{"compound": "monoclinic C3CaMg2O9", "space_group": "Cc, monoclinic", "system": "(111) slab", "method": "DFT (r2SCAN)", "γ_surf [J m⁻²]": 0.70}